Calculated properties

At the DFT-r2SCAN level, a nearest-neighbor Be_In–Sn_In pair in zinc-blende InP [F-43m] (minimum-energy configuration at every charge state) shows a relaxation volume ΔV_rel of the 0 charge state of -24.6 Å³, a minimum dE_f/dε over defect orientations for biaxial tensile strain in the (001) plane, charge state 0 of 93 meV/%, a maximum dE_f/dε over defect orientations for biaxial tensile strain in the (001) plane, charge state 0 of 99 meV/%, a strain derivative of the defect formation energy for uniaxial stress along [110] (tensile strain positive), charge state 0, minimum over defect orientations of 46 meV/% and a maximum ∂E_form/∂ε over orientations, uniaxial tension along [110] with lateral relaxation, charge state 0 of 49 meV/%.

At the r2SCAN ΔSCF on r2SCAN+rVV10 geometries level, a Ge atom (bonded to 4 N) of intact adsorbed Ge(NMe2)4 on adsorbate-free Cu (111) facet (θ = 1.14 nm⁻²) (remark: not checked against measurements; a 3p hole stands in for the 3d one) shows an initial-state part of the Ge 3d5/2 shift (relative to Ge bonded to 4 N in gaseous Ge(NMe2)4, after adding the adsorbate-free surface's work function) of 2.36 eV.

According to ωB97M-V/C-PCM//B3LYP-D4 with no outer waters, the reaction [Ru(C₂O₄)₂(H₂O)₂]⁻(aq) + C₂O₄²⁻(aq) ⇌ [Ru(C₂O₄)₃]³⁻(aq) + 2 H₂O (ligand, in any protonation state: oxalate) (remark: the same calculation in ωB97M-V/SMD missed its lab check) has a log10 of the complex formation constant at 25 °C of 19.7.

At the HSE06 on r2SCAN geometries level, a Ga atom (bonded to 5 O and 1 H; to 5 O without the defect; 1.73 Å from the defect) at interstitial H (charge -1; as H on metal; nearest metals Zn at 1.7 Å, Ga at 1.7 Å, Zn at 2.8 Å, Ga at 3.1 Å and Ga at 3.1 Å) in amorphous Ga-Zn oxide (Ga:Zn = 5:1) (remark: such values missed their lab check; a learned potential made the glass; usually not the lowest form at this charge) shows a ⁷¹Ga quadrupolar coupling constant C_Q of -6.0 MHz.

According to rev-vdW-DF2, CH3CHCH2 adsorbed on Si-terminated PtSi(011) (axes b < a < c) precovered with 12.7 Pt per nm² (1.58 nm² cell) (remark: the surface itself rearranges; the layer rearranges into a lower form than its reference; the layer has a lower arrangement that the search missed; the layer is metastable) has a shortest C-Pt distance (adsorbate C, surface Pt) of 2.12 Å, a longest C-H bond length in the adsorbate of 1.11 Å and a longest C-C bond length in the adsorbate of 1.51 Å.

According to RPBE + harmonic transition-state theory on rescaled rev-vdW-DF2 geometries and vibrations, inward H diffusion at the tetragonal MoSi₂(110) surface with Mo/Si termination (without tunnelling corrections, from the most favourable surface site to the most favourable site in the first 2.15 Å below the surface, 1.9 H atoms/nm²) (remark: not checked against measurements) has a common logarithm of the first-order rate constant (s⁻¹) at 200 °C of -1.7, a common logarithm of the first-order rate constant (s⁻¹) at 300 °C of 0.8 and a common logarithm of the first-order rate constant (s⁻¹) at 400 °C of 2.5.

According to DFT-r2SCAN, an O vacancy plus Cl close to the interface between monoclinic-phase HfO₂(001) and amorphous SiO₂ (distance to interface 1 = 0.2 Å, in m-HfO₂) (remark: one site in one model; a metastable level in HSE06; the defect moves or rebonds away from this site; includes a wider rearrangement of the stack; its depth differs with its charge; the same calculation in HSE06 missed its lab check) has an E_t − E_V (+1/0, m-HfO₂) of 3.97 eV and an E_t − E_V (0/-1, m-HfO₂) of 3.15 eV.

At the DFT-HSE06 level, a nearest-neighbor Hf_B–Va_B pair in BN [F-43m] (at the lowest point of the migration energy curve) (remark: not checked against measurements) shows a lowest diagonal component of the elastic dipole tensor in its principal axes, for charge state -2 and a Fermi level at the valence band edge (positive if it swells the crystal) of 16.7 eV, an elastic dipole tensor, middle principal component, q = -2, E_F at VBM, positive if the defect expands the lattice of 47.6 eV and a maximum eigenvalue of the elastic dipole tensor P_ij for q = -2 and E_F = E_VBM (positive = expansive) of 59.5 eV.